DFT results

| formula | case | method | remark | solution energy at the most stable site (relative to the free gas, negative if bound, median of 5 cells) [eV] |
|---|---|---|---|---|
| amorphous GeSe$_2$ network | one HF molecule | r2SCAN on r2SCAN+rVV10 geometries | not checked against measurements; a learned potential made the glass | -0.34 |